First-principles data

Q: What does r2SCAN ΔSCF give for a Ga atom (neighbours O at 1.86, 1.91, 1.94, 1.95 and 2.14 Å; nearest metal Zn at 2.89 Å) in amorphous phase of In-Ga-Zn-O with 5:1:6 cation stoichiometry (defect-free, melt-quenched sample 2) (remark: not checked against measurements; a learned potential made the glass)?
A: The Ga 2p binding energy relative to the average for gallium in the defect-free film is 0.08 eV.

Task: estimate the r2SCAN ΔSCF result for a Ga atom (neighbours O at 1.81, 1.83, 1.86 and 1.97 Å; nearest metal Zn at 2.87 Å) in amorphous InGaZnO$_{4}$ generated with a cooling rate of 3 K/ps (defect-free, melt-quenched sample 2) (remark: not checked against measurements; a learned potential made the glass).
Answer: Ga 2p binding energy relative to the average for gallium in the defect-free film -0.14 eV

Q: What does HSE06 ΔSCF on r2SCAN geometries give for tellurium replacing oxygen in monoclinic gallium sesquioxide (charge 0, on the O site with 3 Ga at 1.84 to 1.94 Å, atom: Ga with 3 O at 1.82 to 1.85 Å and 1 Te at 2.43 Å, 2.4 Å from the defect) (remark: such values missed their lab check, which had only other elements)?
A: The Ga 2p binding energy shift with respect to the corresponding site in the pristine bulk is 0.14 eV and the ΔE$_{B}$(Ga 2p) relative to the perfect-crystal Ga site average is 0.18 eV.

Q: What does r2SCAN ΔSCF give for a Ga atom (with a share of the trapped electrons; neighbours O at 1.86, 1.94 and 1.95 Å; nearest metal Ga at 2.53 Å; 1.42 Å from the defect) at an O vacancy holding one H (charge -1; as H on metal; the missing O was bonded to 3 Ga; nearest metals Ga at 1.4 Å, Ga at 1.6 Å, Ga at 2.2 Å, Ga at 3.4 Å and Zn at 3.4 Å) in a-GaZnO (Ga:Zn = 2:1) (remark: not checked against measurements; a learned potential made the glass; metals trap two of the electrons, and in HSE06 such forms are almost never as stable as charge +1; without the cell's charged background, about 0.2 eV higher per unit of positive charge)?
A: The Ga 2p binding energy relative to the average for gallium in the defect-free film is -0.50 eV.